| crystal | case | theory | remark | result |
|---|---|---|---|---|
| hydroxylated hexagonal La₂O₃(0001) surface at a coverage of 10.0 OH nm⁻² | C atom (in C3H8AlO2; bonded to H, O and 2 C) of the adsorbed product of the step O-AlMe(OiPr)* + H2O → O-Al(OH)(OiPr)* + CH4 (earlier: AlMe2(OiPr) monomer binds at O-H and loses Me as CH4), coverage 0.83 per nm² | HSE06 ΔSCF on r2SCAN+rVV10 geometries | not checked against measurements; one of several forms of this termination; the surface is metastable, as it has a lower form; the product may have lower forms; a little less sure, as it converged slowly | core-level C 1s binding-energy shift (relative to C bonded to H, O and 2 C in gaseous AlMe2(OiPr)) -1.41 eV |
| tetragonal rutile SnO₂ | Co_Sn, neutral, 1 unpaired electron, 1e20 defects/cm³, averaged over directions | r2SCAN + T-matrix and Boltzmann transport | this method missed its lab check; leaves out scattering by the defect's spin or reorientation | lattice thermal conductivity at 300 K (with only the defect's mass change) 42.9 W/(m K); lattice thermal conductivity at 300 K (with only the defect's force-constant change) 40.9 W/(m K) |